r2SCAN predicts that an O vacancy (charge 0) in a-GaZnO (Ga:Zn = 5:1) (remark: not checked against measurements; a learned potential made the glass; with the core hole its sign may differ; some sites include a lasting rearrangement of the glass) has an initial-state O 1s binding-energy shift (averaged over the O within 4 Å of the defect, relative to the same atoms without it, mean over 32 sites) of -0.04 eV, an initial-state O 1s binding-energy shift (averaged over the O within 4 Å of the defect, relative to the same atoms without it, lowest of 32 sites) of -0.27 eV, an initial-state O 1s binding-energy shift (averaged over the O within 4 Å of the defect, relative to the same atoms without it, highest of 32 sites) of 0.10 eV and a scatter (1σ) of the initial-state O 1s binding-energy shift (among 32 sites, each averaged over the O within 4 Å of the defect, relative to the same atoms without it) of 0.08 eV. r2SCAN predicts that an O atom (bonded to 2 Ga and 1 Zn; 3.19 Å from the defect) at an O vacancy (charge +2; the missing O was bonded to 2 Ga and 1 Zn; nearest metals Ga at 1.7 Å, Ga at 2.3 Å, Zn at 2.5 Å, Ga at 3.4 Å and Zn at 3.7 Å) in amorphous 2:3:1 indium-gallium-zinc oxide (remark: not checked against measurements; a learned potential made the glass; includes a lasting rearrangement of the glass; without the cell's charged background, about 0.2 eV higher per unit of positive charge; with the core hole its sign may differ) has an initial-state O 1s binding-energy shift (relative to its element's mean in the defect-free film) of 0.45 eV and an initial-state O 1s binding-energy shift (relative to the same atom without the defect) of -0.14 eV. r2SCAN predicts that an O atom (bonded to 3 In and 1 Zn; 2.94 Å from the defect) at an O vacancy (charge +2; the missing O was bonded to 3 In; nearest metals In at 2.1 Å, In at 2.5 Å, In at 2.8 Å, Zn at 3.0 Å and Zn at 3.3 Å) in a-InZnO (In:Zn = 2:1) (remark: not checked against measurements; a learned potential made the glass; includes a lasting rearrangement of the glass; without the cell's charged background, about 0.2 eV higher per unit of positive charge; with the core hole its sign may differ) has an initial-state O 1s binding-energy shift (relative to its element's mean in the defect-free film) of 0.74 eV and an initial-state O 1s binding-energy shift (relative to the same atom without the defect) of 0.13 eV. r2SCAN gives an O atom (bonded to 2 Ga and 2 Zn; 3.47 Å from the defect) at an O vacancy holding two H (charge 0; as two H on metals; the missing O was bonded to 2 Ga and 1 Zn; nearest metals Ga at 1.8 Å, Ga at 1.9 Å, Zn at 2.4 Å, Zn at 2.6 Å and Ga at 3.4 Å) in a-GaZnO (Ga:Zn = 1:1) (remark: not checked against measurements; a learned potential made the glass; includes a lasting rearrangement of the glass; with the core hole its sign may differ) an initial-state O 1s binding-energy shift (relative to its element's mean in the defect-free film) of 0.84 eV and an initial-state O 1s binding-energy shift (relative to the same atom without the defect) of 0.06 eV. r2SCAN gives an O atom (neighbours Ga at 1.82 Å (which has 4 O), Ga at 1.95 Å (5 O), In at 2.12 Å (6 O)) in amorphous 1:3:6 indium-gallium-zinc oxide (melt-quench model no. 6, without defects) (remark: not checked against measurements; a learned potential made the glass) an initial-state O 1s binding-energy shift (relative to its element's mean in the defect-free film) of -0.34 eV. r2SCAN gives an O atom (bonded to 3 In; 3.87 Å from the defect) at an O vacancy (charge +2; the missing O was bonded to 2 In and 1 Ga; nearest metals Ga at 2.6 Å, In at 2.6 Å, In at 2.8 Å, In at 3.2 Å and In at 3.4 Å) in a-InGaO (In:Ga = 2:1) (remark: not checked against measurements; a learned potential made the glass; includes a lasting rearrangement of the glass; without the cell's charged background, about 0.2 eV higher per unit of positive charge; with the core hole its sign may differ) an initial-state O 1s binding-energy shift (relative to its element's mean in the defect-free film) of -0.51 eV and an initial-state O 1s binding-energy shift (relative to the same atom without the defect) of 0.19 eV. r2SCAN gives an O atom (bonded to 3 Ga; 3.80 Å from the defect) at interstitial H (charge +1; as a hydroxyl; nearest metals Ga at 2.2 Å, Ga at 2.4 Å, Ga at 2.6 Å, Ga at 3.1 Å and Zn at 3.3 Å) in a-GaZnO (Ga:Zn = 2:1) (remark: not checked against measurements; a learned potential made the glass; without the cell's charged background, about 0.2 eV higher per unit of positive charge; with the core hole its sign may differ) an initial-state O 1s binding-energy shift (relative to its element's mean in the defect-free film) of 0.26 eV and an initial-state O 1s binding-energy shift (relative to the same atom without the defect) of -0.04 eV. r2SCAN predicts that an O atom (bonded to 1 In and 4 Zn; 4.00 Å from the defect) at interstitial H (charge -1; as H on metal; nearest metals In at 1.8 Å, Zn at 1.8 Å, Zn at 2.8 Å, Zn at 2.9 Å and Zn at 3.0 Å) in amorphous In-Zn oxide (In:Zn = 1:5) (remark: not checked against measurements; a learned potential made the glass; usually not the lowest form at this charge; without the cell's charged background, about 0.2 eV higher per unit of positive charge; with the core hole its sign may differ) has an initial-state O 1s binding-energy shift (relative to its element's mean in the defect-free film) of 0.05 eV and an initial-state O 1s binding-energy shift (relative to the same atom without the defect) of -0.01 eV. r2SCAN gives an O atom (bonded to 2 Ga and 1 Zn; 3.64 Å from the defect) at interstitial H (charge -1; as H on metal; nearest metals Zn at 1.7 Å, Zn at 1.7 Å, Ga at 2.6 Å, Ga at 3.0 Å and Zn at 3.6 Å) in amorphous 1:3:2 indium-gallium-zinc oxide (remark: not checked against measurements; a learned potential made the glass; usually not the lowest form at this charge; without the cell's charged background, about 0.2 eV higher per unit of positive charge; with the core hole its sign may differ) an initial-state O 1s binding-energy shift (relative to its element's mean in the defect-free film) of -0.41 eV and an initial-state O 1s binding-energy shift (relative to the same atom without the defect) of -0.16 eV. r2SCAN predicts that an O atom (bonded to 2 In and 2 Zn; 2.80 Å from the defect) at interstitial H (charge -1; as H on metal; nearest metals In at 1.9 Å, In at 2.0 Å, In at 3.0 Å, Zn at 3.5 Å and Zn at 3.6 Å) in amorphous 2:1:3 indium-gallium-zinc oxide (remark: not checked against measurements; a learned potential made the glass; usually not the lowest form at this charge; includes a lasting rearrangement of the glass; without the cell's charged background, about 0.2 eV higher per unit of positive charge; with the core hole its sign may differ) has an initial-state O 1s binding-energy shift (relative to its element's mean in the defect-free film) of -0.03 eV and an initial-state O 1s binding-energy shift (relative to the same atom without the defect) of -0.17 eV. r2SCAN gives an O atom (bonded to 2 In and 1 Ga; to 2 In, 1 Ga and 1 Zn without the defect; 3.21 Å from the defect) at an O vacancy (charge +2; the missing O was bonded to 2 Ga and 1 Zn; nearest metals Ga at 2.2 Å, Zn at 2.5 Å, Ga at 2.9 Å, Ga at 3.0 Å and Ga at 3.2 Å) in amorphous 1:4:1 indium-gallium-zinc oxide (remark: not checked against measurements; a learned potential made the glass; includes a lasting rearrangement of the glass; without the cell's charged background, about 0.2 eV higher per unit of positive charge; with the core hole its sign may differ) an initial-state O 1s binding-energy shift (relative to its element's mean in the defect-free film) of -0.49 eV and an initial-state O 1s binding-energy shift (relative to the same atom without the defect) of -0.60 eV. r2SCAN gives an O atom (bonded to 1 In, 1 Ga and 1 Zn; 3.19 Å from the defect) at an O vacancy holding one H (charge +1; as H on metal; the missing O was bonded to 2 In and 1 Ga; nearest metals In at 2.0 Å, Ga at 2.0 Å, In at 2.1 Å, Ga at 3.2 Å and Zn at 3.6 Å) in amorphous 2:1:2 indium-gallium-zinc oxide (remark: not checked against measurements; a learned potential made the glass; includes a lasting rearrangement of the glass; without the cell's charged background, about 0.2 eV higher per unit of positive charge; with the core hole its sign may differ) an initial-state O 1s binding-energy shift (relative to its element's mean in the defect-free film) of -0.04 eV and an initial-state O 1s binding-energy shift (relative to the same atom without the defect) of 0.14 eV.